Computed values

| Formula | Space group | Case | Method | Remark | Substitution energy [eV] |
|---|---|---|---|---|---|
| kesterite copper zinc germanium sulfide | - | Na substitutional on Zn (NaZn), 1 in every 4 substituted | LAK | doubtful: it includes the strain energy of another functional's geometry | 0.3 |
| wurtzite CdSe | P63mc | Cr substituting for Cd, 1 in 18 | PET-OMat-S (machine-learned potential) | - | 1.3 |
| SrZrP2O8 | P-1, #2 | S substitutional on O (SO) (site 7 of 8), 1 in every 32 substituted | SevenNet-0 (machine-learned potential) | - | 3.6 |
| spinel nickel germanate | - | Rh substitutional on Ni (RhNi), 1 in every 8 substituted | PBEsol | - | 1.3 |
| In6Se3S5 | R3m | N substituting for S (site 1 of 3), 1 in 10 | MACE-MPA-0 (machine-learned potential) | - | 1.2 |
| Ba2Al4Si3Ge | C222, #21 | Sb substitutional on Si (SbSi) (5-fold site), 1 in every 9 substituted | PBEsol | - | 0.1 |
| germanium monosulfide (GeS) | Amm2, #38 | Sn substitutional on Ge (SnGe) (4-fold site), 1 in every 12 substituted | rVV10 | - | -0.3 |
| Ti5Rh3 | P4/mmm | Ta substituting for Ti (site 1 of 3), 1 in 20 | r2SCAN-L | doubtful: it includes the strain energy of another functional's geometry | 1.0 |